Relaxed structures from a DFT study of these cases:
- an O vacancy with added 2 H near the interface of Hf0.5Zr0.5O2/SiO2 on Si(001)
- an O vacancy near the interface of Hf0.5Zr0.5O2/SiO2 on Si(001)

They can include metastable forms and reference structures, such as a clean host or a free molecule. Learned potentials proposed many of the starting structures, and made any amorphous part.

A periodic cell (H6Hf17O129Si122Zr16), relaxed in r2SCAN:
290
Lattice="10.8885 0 0 0 10.8885 0 1.0861 -0.355 38.0228" pbc="T T T"
O 2.86 2.74 0.14
O 8.321 8.119 0.192
Si 4.039 3.866 0.285
Si 9.465 9.275 0.26
Si 1.6 1.74 0.414
Si 2.011 7.057 0.38
Si 4.11 9.396 0.417
Si 7.207 6.973 0.488
Si 7.518 1.805 0.566
Si 9.189 3.585 0.6
Si 0.246 8.155 1.541
Si 2.833 0.06 1.613
Si 5.68 2.788 1.649
Si 8.489 0.026 1.713
Si 3.035 5.47 1.723
Si 5.639 8.199 1.738
Si 8.315 5.391 1.793
Si 0.108 2.771 1.85
Si 4.276 1.387 2.975
Si 9.789 6.801 2.996
Si 1.534 9.539 2.998
Si 7.038 9.579 3.044
Si 1.565 4.165 3.071
Si 4.349 6.812 3.13
Si 9.789 1.302 3.193
Si 6.932 4.11 3.157
Si 5.633 0.033 4.382
Si 2.933 2.745 4.377
Si 8.353 2.712 4.441
Si 0.217 5.497 4.441
Si 2.916 8.197 4.387
Si 8.407 8.173 4.368
Si 5.65 5.473 4.535
Si 0.26 10.844 4.494
Si 1.609 1.379 5.791
Si 6.984 1.369 5.783
Si 4.254 4.088 5.804
Si 9.736 4.098 5.777
Si 7.061 6.844 5.807
Si 1.57 6.853 5.784
Si 9.737 9.505 5.796
Si 4.288 9.551 5.765
Si 8.363 0.002 7.117
Si 0.216 2.735 7.136
Si 5.638 2.736 7.142
Si 2.911 5.478 7.138
Si 5.663 8.198 7.141
Si 2.953 0.025 7.164
Si 8.395 5.456 7.167
Si 0.206 8.166 7.167
Si 4.314 1.387 8.531
Si 9.717 1.366 8.48
Si 1.562 4.122 8.498
Si 7 4.09 8.504
Si 4.293 6.817 8.497
Si 9.745 6.814 8.544
Si 1.57 9.536 8.505
Si 7.027 9.554 8.511
Si 11.058 -0.013 9.837
Si 2.954 2.793 9.848
Si 5.691 0.03 9.878
Si 8.348 2.712 9.857
Si 11.098 5.448 9.894
Si 5.644 5.452 9.868
Si 2.949 8.186 9.865
Si 8.366 8.182 9.886
Si 1.562 1.388 11.087
Si 9.685 4.086 11.205
Si 1.586 6.824 11.23
Si 6.983 6.821 11.231
Si 4.347 9.543 11.21
Si 7.022 1.369 11.294
Si 4.313 4.116 11.288
Si 9.708 9.542 11.273
Si 2.963 0.095 12.421
Si 11.066 2.666 12.452
Si 2.962 5.523 12.631
Si 8.331 5.459 12.579
Si 5.669 8.183 12.642
Si 11.109 8.176 12.589
Si 8.328 -0.03 12.696
Si 5.673 2.739 12.672
Si 1.53 4.048 13.746
Si 1.664 9.611 13.764
Si 9.778 1.332 13.935
Si 9.722 6.811 13.928
Si 4.274 1.329 13.952
Si 7.005 4.131 14.049
Si 4.248 6.93 14.082
Si 6.996 9.493 14.146
Si 2.618 2.52 15.11
Si 10.921 5.188 15.091
Si 0.543 0.187 15.173
Si 8.716 2.968 15.203
Si 3.287 8.806 15.247
Si 5.106 10.42 15.25
Si 5.843 5.772 15.349
Si 8.228 7.858 15.435
O 1.557 1.387 15.625
O 9.836 4.079 15.703
O 7.052 6.781 15.788
H 0.82 5.829 16.168
O 8.151 2.175 16.521
O 3.034 3.291 16.481
O 11.178 10.26 16.575
H 5.388 -0.043 16.651
O 2.522 8.736 16.728
O 5.115 5.403 16.762
O 8.931 8.155 16.892
Si 1.273 9.396 17.555
O 6.37 3.453 17.9
O 9.954 5.94 17.943
Si 7.794 2.687 18.012
Si 2.522 3.399 18.015
O 0.991 4.001 18.066
Si 9.779 7.541 18.144
Si 5.277 4.616 18.158
O 11.247 8.222 18.182
O 9.112 3.524 18.502
Si 10.413 4.528 18.612
O 2.55 1.952 18.712
O 3.772 4.238 18.678
O 1.871 10.307 18.75
O 7.436 1.464 18.986
O 5.994 5.506 19.312
Si 1.928 0.78 19.627
O 9.023 7.828 19.565
O 6.107 10.109 19.852
O 11.29 1.245 19.985
O 8.705 10.393 20.014
Si 7.304 0.328 20.106
O 10.649 4.798 20.178
Si 9.014 8.973 20.734
H 9.048 2.082 20.776
Si 6.316 5.369 20.883
O 2.76 0.602 20.992
Si 10.36 1.631 21.23
O 7.838 5.079 21.39
Hf 5.732 8.924 21.354
O 5.333 4.23 21.538
O 6.077 6.853 21.481
O 10.362 9.112 21.529
O 7.128 0.9 21.608
O 3.25 5.759 21.757
O 7.757 8.699 21.82
H 10.876 2.904 21.893
Zr 9.859 4.862 21.944
O 3.926 8.324 21.939
O 2.916 3.134 22.302
Si 3.924 4.387 22.31
O 1.424 7.614 22.256
O 10.419 0.632 22.489
Si 2.914 7.171 22.462
O 5.117 10.437 22.629
O 9.634 6.693 22.667
Hf 3.15 1.028 22.886
Zr 7.626 6.828 23.149
O 11.473 4.857 23.193
Zr 11.44 9.178 23.177
O 2.394 9.993 23.367
Hf 6.589 0.842 23.544
O 4.961 2.009 23.652
O 1.505 1.784 23.78
O 8.433 1.953 23.945
O 6.617 5.207 23.897
O 3.898 4.634 23.955
O 9.053 4.579 24.031
O 5.824 7.732 23.997
O 3.293 7.222 24.119
Zr 4.331 9.233 24.186
Hf 1.877 3.805 24.29
Hf 10.405 1.477 24.362
Zr 10.4 6.04 24.758
O 11.444 7.842 24.781
O 6.258 10.168 24.849
O 8.569 7.392 24.871
O 10.652 10.479 24.858
Zr 7.563 3.631 25.009
Hf 5.105 6.02 25.026
O 3.704 0.351 25.087
O 11.078 3.135 25.413
O 6.649 1.665 25.584
O 1.388 5.486 25.552
Zr 4.621 2.252 25.8
O 5.639 4.069 25.929
O 2.76 2.979 26.009
Hf 2.14 7.298 26.081
O 3.705 8.786 26.108
O 6.634 6.342 26.452
O 3.794 6.055 26.566
O 8.58 9.707 26.564
O 9.767 6.03 26.679
Zr 6.79 10.637 26.768
O 1.406 0.758 26.907
O 9.866 1.404 26.918
O 8.019 3.744 26.943
Hf 8.268 7.575 26.858
Hf 10.488 10.309 26.91
O 1.291 9.103 26.975
Zr 3.007 10.492 26.971
Hf 0.989 2.714 27.276
O 4.753 0.841 27.386
O 6.462 8.819 27.635
Zr 6.516 4.901 27.926
O 1.918 6.869 28.145
O 9.989 7.992 28.086
O 7.306 1.081 28.237
O 10.395 3.888 28.259
Hf 8.884 2.451 28.382
O 4.941 3.599 28.426
O 2.278 3.779 28.416
Zr 3.39 5.491 28.558
O 8.044 6.161 28.628
Hf 9.971 5.849 28.795
O 5.235 6.378 28.96
O 2.783 9.731 28.964
O 10.611 10.367 28.967
Zr 0.848 8.506 29.085
Zr 5.638 1.84 29.271
O 0.947 1.869 29.409
O 7.328 3.421 29.439
Hf 5.776 8.323 29.47
O 5.433 10.484 29.765
O 3.744 1.502 29.949
O 11.06 6.925 30.198
O 9.281 1.868 30.303
Hf 2.383 2.963 30.298
O 7.398 8.208 30.446
O 2.95 5.078 30.466
Hf 3.624 10.37 30.608
Zr 10.899 0.512 30.686
O 9.56 4.667 30.802
O 4.409 8.467 30.971
O 0.91 9.363 30.997
O 5.843 2.535 31.314
Zr 7.938 3.256 31.451
O 1.996 0.873 31.688
O 1.053 3.678 31.722
Si 10.584 4.505 32.03
Si 7.72 8.416 32.014
O 7.086 4.958 32.138
O 3.497 3.35 32.18
Hf 11.166 7.861 32.236
O 2.401 7.216 32.343
O 9.177 7.855 32.294
O 9.891 0.134 32.398
O 7.478 9.967 32.379
Si 4.852 2.603 32.607
Zr 2.525 5.179 32.561
O 7.801 1.719 32.694
O 11.231 5.812 32.711
O 6.51 7.61 32.84
O 3.231 9.844 32.786
Si 8.403 0.262 33.011
O 4.306 1.112 32.989
O 4.744 5.954 33.042
Hf 4.068 7.957 33.037
Si 2.784 0.485 33.083
O 9.771 3.596 33.141
Si 6.393 5.955 33.172
O 5.457 3.333 33.935
O 11.205 8.727 34.018
O 1.95 0.79 34.397
O 2.443 5.22 34.524
O 8.234 0.08 34.63
O 7.206 5.844 34.582
Si 9.991 3.446 34.8
O 3.423 7.636 34.901
O 11.516 2.89 35.145
O 8.794 2.519 35.33
O 9.269 7.476 35.328
O 3.492 2.564 35.412
O 9.651 4.921 35.359
Si 1.966 1.969 35.522
Si 5.119 2.823 35.464
Si 2.453 6.481 35.538
Si 10.762 8.154 35.451
Si 7.81 1.261 35.648
O 6.2 1.595 35.623
Si 8.499 6.067 35.552
O 11.833 7.003 35.83
O 5.442 3.835 36.704
O 10.809 9.244 36.686
O 1.874 1.282 36.988
O 2.883 5.907 36.998
O 8.169 0.797 37.144
O 7.877 6.001 37.053
H 5.844 9.613 37.229
H 10.76 3.65 37.292
O 4.111 7.907 37.965

A periodic cell (H6Hf17O129Si122Zr16, charge +4), relaxed in r2SCAN:
290
Lattice="10.8885 0 0 0 10.8885 0 1.0861 -0.355 38.0228" pbc="T T T"
O 2.857 2.725 0.092
O 8.338 8.094 0.172
Si 4.032 3.853 0.269
Si 9.461 9.268 0.27
Si 1.599 1.726 0.389
Si 2.016 7.058 0.396
Si 4.123 9.383 0.415
Si 7.216 6.96 0.491
Si 7.518 1.796 0.562
Si 9.193 3.573 0.592
Si 2.841 0.05 1.611
Si 0.252 8.154 1.563
Si 8.484 0.017 1.725
Si 5.679 2.779 1.651
Si 3.039 5.455 1.729
Si 5.651 8.188 1.748
Si 0.116 2.759 1.843
Si 8.328 5.377 1.801
Si 4.284 1.374 2.975
Si 9.8 6.787 3.004
Si 1.549 9.535 3.007
Si 1.575 4.145 3.072
Si 4.363 6.795 3.131
Si 7.049 9.561 3.057
Si 9.801 1.29 3.192
Si 6.942 4.097 3.159
Si 5.646 0.025 4.399
Si 2.949 2.731 4.396
Si 2.934 8.185 4.402
Si 8.424 8.159 4.392
Si 8.369 2.702 4.455
Si 0.232 5.482 4.457
Si 0.274 10.836 4.511
Si 5.666 5.459 4.55
Si 1.628 1.364 5.808
Si 7.005 1.355 5.797
Si 4.277 4.072 5.819
Si 9.755 4.084 5.793
Si 1.593 6.836 5.796
Si 7.08 6.826 5.823
Si 4.308 9.537 5.779
Si 9.761 9.49 5.814
Si 8.388 -0.011 7.142
Si 2.977 0.01 7.191
Si 0.24 2.722 7.163
Si 5.666 2.723 7.171
Si 8.418 5.443 7.197
Si 2.934 5.461 7.162
Si 0.236 8.153 7.195
Si 5.687 8.185 7.166
Si 9.746 1.349 8.504
Si 1.591 4.104 8.525
Si 7.035 4.07 8.535
Si 4.322 6.797 8.514
Si 1.601 9.521 8.536
Si 7.056 9.538 8.534
Si 4.342 1.372 8.554
Si 9.777 6.799 8.568
Si 5.728 0.022 9.909
Si 11.088 -0.022 9.878
Si 8.391 2.693 9.902
Si 2.982 2.772 9.884
Si 5.675 5.436 9.898
Si 11.128 5.431 9.93
Si 2.984 8.164 9.896
Si 8.406 8.175 9.917
Si 1.588 1.378 11.136
Si 7.028 6.804 11.247
Si 4.39 9.523 11.227
Si 7.07 1.347 11.336
Si 4.351 4.091 11.316
Si 9.732 4.062 11.255
Si 1.618 6.804 11.262
Si 9.742 9.535 11.317
Si 2.992 0.058 12.445
Si 11.115 2.658 12.545
Si 8.361 5.437 12.613
Si 11.142 8.159 12.628
Si 5.721 2.721 12.707
Si 2.998 5.498 12.658
Si 5.741 8.185 12.657
Si 8.379 -0.037 12.767
Si 1.597 4.042 13.844
Si 1.702 9.581 13.809
Si 4.334 1.273 13.95
Si 9.823 1.321 14.038
Si 9.755 6.783 13.959
Si 4.315 6.918 14.047
Si 7.048 4.116 14.099
Si 7.059 9.464 14.213
Si 2.707 2.453 15.13
Si 10.958 5.194 15.156
Si 3.354 8.744 15.237
Si 0.612 0.156 15.251
Si 8.767 2.99 15.292
Si 5.148 10.382 15.284
Si 5.877 5.785 15.356
Si 8.287 7.8 15.51
O 1.615 1.37 15.687
O 9.875 4.111 15.857
O 7.092 6.749 15.9
H 0.778 5.893 16.259
O 3.221 3.109 16.546
H 5.394 -0.066 16.691
O 8.188 2.257 16.658
O 5.024 5.45 16.732
O 2.6 8.574 16.732
O 11.336 10.245 16.699
O 9.046 8.025 16.994
Si 1.458 9.333 17.59
Si 2.659 3.307 18.026
O 6.604 3.86 17.993
O 1.159 4.02 18.035
Si 7.856 2.864 18.101
Si 5.284 4.783 18.158
Si 9.918 7.568 18.264
O 11.37 8.265 18.349
O 10.129 5.95 18.355
Si 10.599 4.437 18.618
O 9.285 3.489 18.669
O 3.871 4.159 18.725
O 2.237 10.194 18.752
O 2.459 1.95 18.873
O 7.279 1.761 19.125
O 5.774 5.809 19.331
Si 2.161 0.61 19.695
O 9.133 7.984 19.682
O 6.309 10.251 19.914
O 8.901 -0.006 19.975
Si 7.365 0.567 20.164
O 0.603 0.664 20.237
O 11.003 4.39 20.297
H 1.058 4.454 20.507
Si 6.295 5.453 20.814
Si 10.169 0.178 20.913
O 3.045 0.584 21.047
O 7.802 4.871 21.038
Si 9.131 8.339 21.233
Hf 5.816 8.98 21.309
O 5.257 4.372 21.488
O 6.324 6.922 21.529
O 10.284 9.532 21.622
O 7.32 1.086 21.717
O 3.107 5.848 21.671
Zr 9.638 4.89 21.872
O 3.993 8.361 21.881
O 7.781 8.897 21.979
H 8.798 1.328 22.106
O 1.395 7.796 22.148
O 9.819 1.207 22.167
O 2.812 3.248 22.241
Si 3.847 4.499 22.232
O 9.412 7.019 22.171
Si 2.886 7.288 22.376
O 5.251 10.437 22.621
Hf 3.108 1.182 22.931
O 11.277 4.924 23.116
Zr 7.553 6.896 23.413
Zr 11.553 9.2 23.39
O 2.409 10.062 23.426
O 4.88 2.106 23.548
Hf 6.476 0.959 23.606
O 1.297 1.868 23.62
O 6.427 5.243 23.77
O 3.771 4.767 23.866
O 8.812 5.074 23.904
O 8.32 2.187 23.992
O 3.242 7.337 24.046
O 5.808 7.781 24.11
Hf 1.8 3.904 24.184
Zr 4.361 9.325 24.187
Hf 10.271 1.717 24.38
O 10.553 10.638 24.662
O 11.432 7.83 24.787
Zr 10.382 6 24.915
O 8.748 7.553 24.904
O 6.218 10.238 24.894
Zr 7.402 3.789 24.977
Hf 4.98 6.055 24.992
O 3.693 0.466 25.081
O 10.953 3.371 25.355
O 1.433 5.55 25.488
O 6.506 1.771 25.573
O 5.525 4.162 25.838
O 2.663 3.033 25.855
Zr 4.566 2.334 26.06
Hf 2.153 7.369 26.097
O 3.671 8.851 26.087
O 6.711 6.282 26.308
O 3.764 6.134 26.576
O 8.571 9.754 26.574
O 9.831 1.533 26.73
O 9.77 6.008 26.747
O 1.371 0.855 26.804
Hf 10.45 10.456 26.824
Zr 6.723 10.604 26.818
O 7.97 3.786 26.868
Hf 8.249 7.62 26.905
O 1.194 9.167 26.896
Zr 2.935 10.527 26.979
Hf 0.972 2.811 27.258
O 4.741 0.695 27.418
O 6.475 8.748 27.621
Zr 6.464 4.894 27.878
O 5.023 3.276 28.085
O 1.882 6.985 28.122
O 7.339 1.066 28.197
O 10.37 3.927 28.243
O 9.866 7.952 28.174
Hf 8.843 2.494 28.345
O 2.349 3.805 28.346
Zr 3.269 5.606 28.605
O 7.942 6.167 28.6
O 10.532 10.446 28.848
Hf 9.876 5.851 28.912
O 5.192 6.304 28.914
O 2.674 9.796 28.945
Zr 11.61 8.562 29.074
Zr 5.667 1.747 29.305
O 0.937 1.914 29.303
O 7.298 3.453 29.385
Hf 5.766 8.271 29.487
O 5.445 10.442 29.741
O 3.741 1.499 29.904
O 9.262 1.92 30.237
O 11.078 6.916 30.178
Hf 2.365 2.958 30.285
O 2.941 5.054 30.45
O 7.371 8.162 30.462
Zr 10.851 0.557 30.65
Hf 3.608 10.365 30.582
O 9.519 4.714 30.786
O 4.343 8.436 30.89
O 11.635 9.395 30.952
O 5.793 2.583 31.265
Zr 7.892 3.294 31.462
O 1.951 0.891 31.61
O 1.005 3.684 31.657
Si 10.55 4.512 32.02
Si 7.701 8.398 32.035
O 7.038 4.984 32.117
O 3.443 3.334 32.165
O 9.862 0.207 32.343
O 2.369 7.21 32.324
O 9.154 7.811 32.282
Hf 11.141 7.869 32.269
O 7.487 9.961 32.341
O 7.736 1.712 32.614
Si 4.813 2.598 32.585
Zr 2.494 5.172 32.601
O 11.209 5.808 32.702
O 3.157 9.84 32.69
O 6.463 7.622 32.844
O 4.274 1.078 32.873
Si 8.374 0.279 32.987
Si 2.735 0.491 33.025
O 4.7 5.961 33.029
O 9.718 3.594 33.096
Hf 4.024 7.958 33.054
Si 6.353 5.962 33.187
O 5.43 3.312 33.901
O 11.157 8.753 34.012
O 1.918 0.795 34.339
O 2.418 5.229 34.529
O 8.216 0.1 34.593
O 7.177 5.843 34.575
Si 9.96 3.445 34.784
O 3.38 7.643 34.879
O 11.49 2.884 35.087
O 8.749 2.527 35.281
O 3.468 2.554 35.347
O 9.632 4.931 35.307
O 9.232 7.486 35.302
Si 1.941 1.962 35.495
Si 5.095 2.81 35.452
Si 10.717 8.171 35.46
Si 7.786 1.261 35.643
O 6.174 1.579 35.587
Si 8.478 6.069 35.553
Si 2.413 6.492 35.56
O 11.792 7.007 35.787
O 5.425 3.828 36.676
O 10.793 9.251 36.687
O 1.866 1.274 36.953
O 2.852 5.923 37.001
O 8.166 0.803 37.125
O 7.877 5.986 37.05
H 5.857 9.594 37.222
H 10.745 3.634 37.272
O 4.126 7.89 37.957

A periodic cell (H6Hf17O129Si122Zr16, charge +4), relaxed in r2SCAN:
290
Lattice="10.8885 0 0 0 10.8885 0 1.0861 -0.355 38.0228" pbc="T T T"
O 2.857 2.732 0.099
O 8.337 8.102 0.179
Si 4.032 3.86 0.272
Si 9.462 9.274 0.273
Si 1.6 1.732 0.396
Si 2.017 7.062 0.397
Si 4.123 9.387 0.409
Si 7.218 6.966 0.499
Si 7.519 1.802 0.566
Si 9.196 3.58 0.591
Si 2.845 0.055 1.608
Si 0.255 8.161 1.562
Si 8.488 0.025 1.727
Si 5.682 2.788 1.652
Si 3.042 5.463 1.732
Si 5.651 8.198 1.747
Si 0.117 2.769 1.846
Si 8.333 5.383 1.801
Si 4.286 1.381 2.972
Si 9.804 6.795 3.001
Si 1.552 9.543 3.003
Si 1.577 4.154 3.072
Si 4.365 6.805 3.129
Si 7.051 9.57 3.054
Si 9.804 1.299 3.191
Si 6.944 4.106 3.156
Si 5.649 0.035 4.395
Si 2.952 2.739 4.391
Si 8.371 2.712 4.45
Si 2.936 8.196 4.397
Si 8.427 8.168 4.387
Si 0.235 5.492 4.454
Si 5.669 5.47 4.546
Si 0.279 10.845 4.506
Si 1.632 1.373 5.801
Si 7.008 1.366 5.789
Si 4.281 4.082 5.812
Si 9.757 4.094 5.785
Si 1.596 6.848 5.789
Si 7.083 6.836 5.816
Si 4.311 9.547 5.771
Si 9.764 9.5 5.806
Si 8.392 0.002 7.131
Si 2.981 0.019 7.183
Si 0.242 2.732 7.153
Si 5.671 2.734 7.161
Si 2.939 5.473 7.151
Si 8.422 5.453 7.188
Si 0.24 8.165 7.186
Si 5.69 8.196 7.156
Si 4.348 1.382 8.54
Si 9.75 1.361 8.493
Si 1.593 4.116 8.509
Si 7.039 4.081 8.525
Si 4.325 6.809 8.504
Si 1.606 9.532 8.528
Si 7.059 9.552 8.517
Si 9.781 6.81 8.554
Si 5.731 0.032 9.895
Si 11.093 -0.008 9.865
Si 8.395 2.704 9.891
Si 2.988 2.785 9.862
Si 5.679 5.449 9.884
Si 11.134 5.443 9.914
Si 2.989 8.174 9.887
Si 8.411 8.191 9.895
Si 1.6 1.392 11.115
Si 9.74 4.076 11.239
Si 1.622 6.814 11.25
Si 7.032 6.826 11.222
Si 4.397 9.535 11.217
Si 7.071 1.355 11.32
Si 4.351 4.102 11.295
Si 9.744 9.546 11.296
Si 2.999 0.074 12.43
Si 11.132 2.673 12.52
Si 3.004 5.506 12.643
Si 8.368 5.465 12.581
Si 5.75 8.195 12.647
Si 11.145 8.174 12.607
Si 8.38 -0.032 12.747
Si 5.716 2.73 12.683
Si 1.608 4.052 13.835
Si 1.706 9.594 13.786
Si 4.336 1.285 13.941
Si 9.76 6.803 13.939
Si 9.838 1.327 13.994
Si 7.041 4.146 14.043
Si 4.319 6.926 14.031
Si 7.066 9.473 14.207
Si 2.705 2.455 15.126
Si 10.961 5.211 15.13
Si 0.61 0.158 15.231
Si 8.769 3.018 15.191
Si 3.353 8.749 15.216
Si 5.877 5.791 15.343
Si 5.149 10.388 15.27
Si 8.293 7.802 15.504
O 1.61 1.371 15.676
O 9.863 4.125 15.798
O 7.096 6.75 15.886
H 0.755 5.9 16.257
O 8.141 2.274 16.525
O 3.213 3.101 16.549
H 5.389 -0.062 16.679
O 5.033 5.451 16.725
O 2.59 8.562 16.701
O 11.326 10.232 16.67
O 9.048 8.002 16.994
Si 1.453 9.326 17.565
Si 7.842 2.848 17.979
Si 2.641 3.304 18.025
O 6.567 3.814 17.988
O 1.14 4.018 18.022
Si 5.271 4.773 18.15
Si 9.918 7.562 18.272
O 11.374 8.252 18.33
O 10.117 5.942 18.409
O 9.255 3.469 18.56
Si 10.573 4.411 18.603
O 3.853 4.165 18.717
O 2.252 10.197 18.704
O 7.305 1.646 18.917
O 2.437 1.961 18.892
O 5.79 5.774 19.335
Si 2.07 0.597 19.661
O 9.128 8.016 19.677
O 6.273 10.231 19.936
O 11.358 0.606 20.028
Si 7.299 0.568 20.057
O 8.807 0.016 20.191
O 10.938 4.268 20.284
H 0.984 4.139 20.502
Si 6.326 5.404 20.811
Si 10.172 0.221 21
O 7.8 4.732 21.018
O 2.885 0.559 21.062
Si 9.14 8.357 21.235
Hf 5.833 8.926 21.332
H 7.1 2.363 21.395
O 6.974 1.404 21.505
O 5.273 4.336 21.494
O 6.392 6.876 21.521
O 10.305 9.514 21.631
O 3.147 5.847 21.685
Zr 9.654 4.895 21.885
O 4.012 8.348 21.896
O 7.791 8.909 22.003
O 9.393 7.006 22.146
O 2.832 3.232 22.23
Si 3.859 4.485 22.239
O 1.413 7.786 22.172
O 10.101 1.167 22.27
Si 2.902 7.277 22.398
O 5.332 10.413 22.634
Hf 3.128 1.165 22.931
O 11.286 4.882 23.104
Zr 7.578 6.887 23.439
Zr 0.68 9.209 23.396
O 2.443 10.044 23.448
O 4.912 2.091 23.578
Hf 6.496 0.95 23.693
O 1.405 1.854 23.702
O 6.448 5.224 23.779
O 8.274 2.163 23.943
O 3.788 4.743 23.875
O 8.83 5.075 23.913
O 3.263 7.321 24.063
O 5.82 7.771 24.097
Hf 10.292 1.664 24.215
Hf 1.814 3.885 24.207
Zr 4.382 9.319 24.213
O 10.566 10.64 24.704
O 11.452 7.826 24.787
Zr 10.394 5.995 24.935
O 8.773 7.561 24.919
O 6.231 10.223 24.941
Zr 7.427 3.775 24.995
Hf 4.996 6.04 24.997
O 3.725 0.453 25.099
O 10.936 3.32 25.317
O 1.434 5.535 25.498
O 6.517 1.749 25.612
O 5.545 4.146 25.845
O 2.668 3.041 25.893
Zr 4.557 2.335 26.086
Hf 2.163 7.361 26.11
O 3.689 8.835 26.103
O 6.723 6.281 26.307
O 3.773 6.115 26.576
O 8.584 9.766 26.613
O 1.4 0.843 26.836
O 9.771 5.999 26.757
O 9.868 1.54 26.883
O 7.972 3.775 26.889
Hf 8.263 7.62 26.923
O 1.205 9.158 26.915
Hf 10.466 10.481 26.862
Zr 6.734 10.6 26.878
Zr 2.949 10.511 27.004
Hf 0.927 2.79 27.245
O 4.742 0.703 27.444
O 6.486 8.735 27.646
Zr 6.467 4.894 27.889
O 4.999 3.293 28.103
O 1.887 6.958 28.127
O 7.333 1.076 28.239
O 9.875 7.932 28.194
O 10.367 3.939 28.27
Hf 8.847 2.509 28.405
O 2.308 3.781 28.362
Zr 3.266 5.561 28.601
O 7.941 6.167 28.608
Hf 9.876 5.852 28.936
O 5.187 6.292 28.921
O 10.545 10.409 28.887
O 2.692 9.771 28.961
Zr 11.627 8.546 29.092
Zr 5.653 1.757 29.325
O 0.908 1.897 29.336
O 7.273 3.464 29.415
Hf 5.758 8.251 29.505
O 5.442 10.434 29.752
O 3.729 1.49 29.921
O 11.086 6.906 30.2
O 9.249 1.919 30.289
Hf 2.341 2.943 30.294
O 2.943 5.042 30.455
O 7.361 8.143 30.482
Hf 3.611 10.356 30.602
Zr 10.849 0.536 30.677
O 9.505 4.716 30.805
O 4.348 8.43 30.917
O 11.659 9.382 30.973
O 5.784 2.574 31.287
Zr 7.88 3.285 31.493
O 1.942 0.882 31.633
O 0.995 3.688 31.67
Si 10.54 4.512 32.035
O 7.032 4.981 32.138
Si 7.693 8.391 32.053
O 3.429 3.325 32.179
O 2.367 7.202 32.337
O 9.151 7.815 32.296
Hf 11.139 7.863 32.284
O 9.849 0.184 32.366
O 7.47 9.954 32.354
O 7.724 1.704 32.645
Si 4.798 2.592 32.601
Zr 2.486 5.166 32.607
O 11.199 5.805 32.722
O 3.156 9.832 32.711
O 4.266 1.072 32.894
O 6.458 7.617 32.868
Si 8.361 0.267 33.006
Si 2.729 0.481 33.044
O 4.695 5.953 33.048
O 9.708 3.59 33.111
Hf 4.02 7.95 33.071
Si 6.346 5.957 33.206
O 5.422 3.31 33.913
O 11.162 8.747 34.026
O 1.912 0.786 34.358
O 2.409 5.222 34.537
O 8.202 0.085 34.612
O 7.171 5.836 34.594
Si 9.953 3.439 34.797
O 3.371 7.638 34.895
O 11.484 2.879 35.097
O 8.745 2.518 35.294
O 9.626 4.924 35.323
O 9.23 7.481 35.312
O 3.462 2.552 35.359
Si 1.935 1.959 35.506
Si 5.088 2.809 35.463
Si 10.715 8.165 35.471
O 6.166 1.577 35.602
Si 8.475 6.066 35.564
Si 2.406 6.483 35.569
Si 7.777 1.255 35.654
O 11.785 6.999 35.806
O 5.421 3.834 36.68
O 10.792 9.253 36.691
O 1.861 1.275 36.966
O 2.85 5.916 37.01
O 8.159 0.799 37.138
O 7.874 5.988 37.063
H 5.855 9.597 37.215
H 10.751 3.642 37.273
O 4.127 7.893 37.955
